First-principles data

Compound	System	Method	Remark	Result
As_Si at the coincidence-site interface between C54 TiSi2(001) and TiN(111) terminated by N	Si-site substitution at 2.8 Å from the interface plane, 1.38 nm² of interface per solute atom, supercell of 7:19 surface unit cells, rotated 4.2°, strain on TiN -3.1% and -3.6%, cell setting with a shortest and c longest	DFT (r2SCAN)	not checked against measurements; an idealized interface, with no sites tried inside the TiN	segregation energy from a substitutional site in bulk TiSi2 (negative if bound) -0.24 eV
TiSi2 (Strukturbericht C54), (131) twin boundary, Ni on Ti site	solute coverage of one atom per 0.73 nm², a < b < c setting	DFT (PBEsol)	not checked against measurements	segregation energy from a substitutional site in bulk TiSi2 (negative if bound) (most stable site) -0.75 eV